At the RPBE on r2SCAN geometries level, the γ-line for a rigid shift of 1/2[1$\bar{1}$1] on the (110) plane of IrAl (Pm$\bar{3}$m) (ε$_{∥}$ = +2% (biaxial, in-plane, tension positive)) (remark: not checked against measurements) shows a γ-surface energy at the full slip vector, atoms relaxed only perpendicular to the slip plane of 1401 mJ/m².